Simulation summary

Formula	Space group	System	Theory	Remark	Specific surface energy [J m⁻²]
tetragonal MoPt2Cu intermetallic	P4/mmm	(1 1 0) face, 3.9 Å film	PBEsol	-	2.5
ScHfTaO6	P42nm	(100) surface, 4.8 Å film	PBEsol	-	1.2
tetragonal ordered Sc0.2In0.8N	I4/m	(1 0 0) face, 3.6 Å film	MACE-MPA-0 (machine-learned potential)	-	1.1
tetragonal Ca3Pd2Ag intermetallic	P4/mmm	(1 1 0) face, 5.0 Å film	r²SCAN+SOC	-	0.7
monoclinic Pt2AuAg8 intermetallic	C2/m	(0 0 1) face, 6.1 Å film	EAM (force field)	-	1.7
tetragonal strontium manganese antimonide SrMnSb2	P4/nmm	(1 0 0) face, 6.5 Å film	HSE06	not the ground state; doubtful: it includes the strain energy of another functional's geometry	1.0
tetragonal Pt5Al intermetallic	P4/mmm	(1 1 0) face, 7.9 Å film	LDA	doubtful: it includes the strain energy of another functional's geometry	2.2
hexagonal MgCu2 intermetallic	P63/mmc	(10-10) face, 4.3 Å film	HSE06	doubtful: it includes the strain energy of another functional's geometry	1.1